DFT results

Formula, Space group, Functional, Result
O₁₅SeZn₁₆, #8, B3LYP, mass per unit volume 5.53 g/cc; energy relative to competing phases 43 meV atom⁻¹
CeRbTe₂(101̄1) slab, #166, r²SCAN, specific surface energy 0.42 J/m^2
Hf₄N₂Si(130) slab, #63, RPBE, adsorption energy of atomic hydrogen at the GGA-RPBE level -1.15 eV
Ge₂Zr(130) slab, #63, GGA-PBEsol, electron work function 4.14 eV